Simulation summary

With HSE06+D3, we obtain for BiS2 (space group C2/m, monoclinic) (temperature: 300) a largest eigenvalue of the κl tensor at 300 K (HSE06 + BTE) of 2.27 W/m·K, a direction-averaged LTC in the isotopically pure limit at 300 K (phonon BTE at the HSE06 level) of 1.65 W/m·K, a proportion of heat-carrying phonon scattering due to 4-phonon interactions at 300 K (Peierls-Boltzmann equation, HSE06 hybrid functional) of 10.9 %, a Λ50 at 300 K (phonon BTE, HSE06) of 21.6 nm, an aa component of the lattice thermal conductivity tensor at 300 K (phonon Boltzmann equation, DFT-HSE06) of 1.70 W/m·K and a HSE06 phonon thermal conductivity in the b direction at 300 K from Boltzmann transport theory of 2.27 W/m·K.
Calculations on CuZn2GaS4 (space group I-4) (temperature: 300) with DFT-HSE06 yield a largest eigenvalue of the κl tensor at 300 K (HSE06 + BTE) of 14.58 W/m·K, a direction-averaged LTC in the isotopically pure limit at 300 K (phonon BTE at the HSE06 level) of 14.78 W/m·K, a proportion of heat-carrying phonon scattering due to 4-phonon interactions at 300 K (Peierls-Boltzmann equation, HSE06 hybrid functional) of 14.0 %, a Λ50 at 300 K (phonon BTE, HSE06) of 305.7 nm, an aa component of the lattice thermal conductivity tensor at 300 K (phonon Boltzmann equation, DFT-HSE06) of 14.55 W/m·K and a HSE06 phonon thermal conductivity in the b direction at 300 K from Boltzmann transport theory of 14.55 W/m·K.
With DFT-HSE06, we obtain for Sr2CuGaO3S (space group P4/nmm) (temperature: 300) a largest eigenvalue of the κl tensor at 300 K (HSE06 + BTE) of 3.90 W/m·K, a direction-averaged LTC in the isotopically pure limit at 300 K (phonon BTE at the HSE06 level) of 3.17 W/m·K, a proportion of heat-carrying phonon scattering due to 4-phonon interactions at 300 K (Peierls-Boltzmann equation, HSE06 hybrid functional) of 13.8 %, a Λ50 at 300 K (phonon BTE, HSE06) of 13.0 nm, an aa component of the lattice thermal conductivity tensor at 300 K (phonon Boltzmann equation, DFT-HSE06) of 3.90 W/m·K and a HSE06 phonon thermal conductivity in the b direction at 300 K from Boltzmann transport theory of 3.90 W/m·K.
With DFT-HSE06, we obtain for HfGeO4 (space group I41/a) (temperature: 300) a largest eigenvalue of the κl tensor at 300 K (HSE06 + BTE) of 13.75 W/m·K, a direction-averaged LTC in the isotopically pure limit at 300 K (phonon BTE at the HSE06 level) of 12.48 W/m·K, a proportion of heat-carrying phonon scattering due to 4-phonon interactions at 300 K (Peierls-Boltzmann equation, HSE06 hybrid functional) of 2.1 %, a Λ50 at 300 K (phonon BTE, HSE06) of 55.3 nm, an aa component of the lattice thermal conductivity tensor at 300 K (phonon Boltzmann equation, DFT-HSE06) of 13.75 W/m·K and a HSE06 phonon thermal conductivity in the b direction at 300 K from Boltzmann transport theory of 13.75 W/m·K.
Calculations on Ho2SeS2 (space group Fddd) (temperature: 300) with DFT-HSE06 yield a largest eigenvalue of the κl tensor at 300 K (HSE06 + BTE) of 3.24 W/m·K, a direction-averaged LTC in the isotopically pure limit at 300 K (phonon BTE at the HSE06 level) of 3.08 W/m·K, a proportion of heat-carrying phonon scattering due to 4-phonon interactions at 300 K (Peierls-Boltzmann equation, HSE06 hybrid functional) of 4.3 %, a Λ50 at 300 K (phonon BTE, HSE06) of 58.8 nm, an aa component of the lattice thermal conductivity tensor at 300 K (phonon Boltzmann equation, DFT-HSE06) of 3.02 W/m·K and a HSE06 phonon thermal conductivity in the b direction at 300 K from Boltzmann transport theory of 3.24 W/m·K.
Calculations on Ho2MgGeO6 (space group P21/c, monoclinic) with DFT-HSE06 yield a largest eigenvalue of the κl tensor at 300 K (HSE06 + BTE) of 6.98 W/m·K.
Calculations on MnCrF5 (space group C2/c, monoclinic) (temperature: 300) with DFT-HSE06 (remark: without scattering by spins) yield a largest eigenvalue of the κl tensor at 300 K (HSE06 + BTE) of 3.16 W/m·K, a direction-averaged LTC in the isotopically pure limit at 300 K (phonon BTE at the HSE06 level) of 2.24 W/m·K, an aa component of the lattice thermal conductivity tensor at 300 K (phonon Boltzmann equation, DFT-HSE06) of 3.03 W/m·K, a HSE06 phonon thermal conductivity in the b direction at 300 K from Boltzmann transport theory of 1.42 W/m·K and a c-axis lattice thermal conductivity at 300 K from the Boltzmann transport equation with HSE06 of 2.13 W/m·K.
Calculations on Mg2AsN3 (space group Cmc21) with DFT-HSE06 yield a largest eigenvalue of the κl tensor at 300 K (HSE06 + BTE) of 50.95 W/m·K.
Calculations on ordered CuGa0.5Al0.5Se2 (space group I-4, tetragonal) (temperature: 300) with DFT-HSE06 yield a largest eigenvalue of the κl tensor at 300 K (HSE06 + BTE) of 6.45 W/m·K, a direction-averaged LTC in the isotopically pure limit at 300 K (phonon BTE at the HSE06 level) of 6.03 W/m·K, a proportion of heat-carrying phonon scattering due to 4-phonon interactions at 300 K (Peierls-Boltzmann equation, HSE06 hybrid functional) of 13.8 %, a Λ50 at 300 K (phonon BTE, HSE06) of 192.1 nm, an aa component of the lattice thermal conductivity tensor at 300 K (phonon Boltzmann equation, DFT-HSE06) of 5.76 W/m·K and a HSE06 phonon thermal conductivity in the b direction at 300 K from Boltzmann transport theory of 5.76 W/m·K.
Calculations on SrIn2As2 (space group P63/mmc, hexagonal) (temperature: 300) with DFT-HSE06 (remark: k-mesh untested) yield a largest eigenvalue of the κl tensor at 300 K (HSE06 + BTE) of 5.12 W/m·K, a direction-averaged LTC in the isotopically pure limit at 300 K (phonon BTE at the HSE06 level) of 4.70 W/m·K, an aa component of the lattice thermal conductivity tensor at 300 K (phonon Boltzmann equation, DFT-HSE06) of 5.12 W/m·K, a HSE06 phonon thermal conductivity in the b direction at 300 K from Boltzmann transport theory of 5.12 W/m·K and a c-axis lattice thermal conductivity at 300 K from the Boltzmann transport equation with HSE06 of 3.83 W/m·K.
With DFT-HSE06, we obtain for Hg3SeS2 (space group Imm2, orthorhombic) (temperature: 300, grain: 20) a largest eigenvalue of the κl tensor at 300 K (HSE06 + BTE) of 1.04 W/m·K, a direction-averaged LTC in the isotopically pure limit at 300 K (phonon BTE at the HSE06 level) of 1.01 W/m·K, a proportion of heat-carrying phonon scattering due to 4-phonon interactions at 300 K (Peierls-Boltzmann equation, HSE06 hybrid functional) of 49.9 %, a Λ50 at 300 K (phonon BTE, HSE06) of 22.0 nm, an aa component of the lattice thermal conductivity tensor at 300 K (phonon Boltzmann equation, DFT-HSE06) of 0.99 W/m·K and a HSE06 phonon thermal conductivity in the b direction at 300 K from Boltzmann transport theory of 0.98 W/m·K.
With DFT-HSE06, we obtain for ScGaO3 (space group P63cm, hexagonal) (temperature: 300) a largest eigenvalue of the κl tensor at 300 K (HSE06 + BTE) of 12.09 W/m·K, a direction-averaged LTC in the isotopically pure limit at 300 K (phonon BTE at the HSE06 level) of 12.08 W/m·K, a proportion of heat-carrying phonon scattering due to 4-phonon interactions at 300 K (Peierls-Boltzmann equation, HSE06 hybrid functional) of 3.8 %, a Λ50 at 300 K (phonon BTE, HSE06) of 52.9 nm, an aa component of the lattice thermal conductivity tensor at 300 K (phonon Boltzmann equation, DFT-HSE06) of 11.75 W/m·K and a HSE06 phonon thermal conductivity in the b direction at 300 K from Boltzmann transport theory of 11.75 W/m·K.
Calculations on ZnSb4O9 (space group P2/c) with DFT-HSE06 yield a largest eigenvalue of the κl tensor at 300 K (HSE06 + BTE) of 4.43 W/m·K.
Calculations on Lu2ZrO5 (space group Cmcm, orthorhombic) with DFT-HSE06 yield a largest eigenvalue of the κl tensor at 300 K (HSE06 + BTE) of 14.19 W/m·K.
With DFT-HSE06, we obtain for ZnAlPS (space group Pmn21, orthorhombic) (temperature: 300) a largest eigenvalue of the κl tensor at 300 K (HSE06 + BTE) of 18.67 W/m·K, a direction-averaged LTC in the isotopically pure limit at 300 K (phonon BTE at the HSE06 level) of 17.76 W/m·K, a proportion of heat-carrying phonon scattering due to 4-phonon interactions at 300 K (Peierls-Boltzmann equation, HSE06 hybrid functional) of 7.9 %, a Λ50 at 300 K (phonon BTE, HSE06) of 329.4 nm, an aa component of the lattice thermal conductivity tensor at 300 K (phonon Boltzmann equation, DFT-HSE06) of 18.67 W/m·K and a HSE06 phonon thermal conductivity in the b direction at 300 K from Boltzmann transport theory of 15.31 W/m·K.
With HSE06+D3, we obtain for YTeBr (space group Pmmn, orthorhombic) (temperature: 300) a largest eigenvalue of the κl tensor at 300 K (HSE06 + BTE) of 5.65 W/m·K, a direction-averaged LTC in the isotopically pure limit at 300 K (phonon BTE at the HSE06 level) of 4.06 W/m·K, a proportion of heat-carrying phonon scattering due to 4-phonon interactions at 300 K (Peierls-Boltzmann equation, HSE06 hybrid functional) of 19.0 %, a Λ50 at 300 K (phonon BTE, HSE06) of 17.4 nm, an aa component of the lattice thermal conductivity tensor at 300 K (phonon Boltzmann equation, DFT-HSE06) of 5.30 W/m·K and a HSE06 phonon thermal conductivity in the b direction at 300 K from Boltzmann transport theory of 5.65 W/m·K.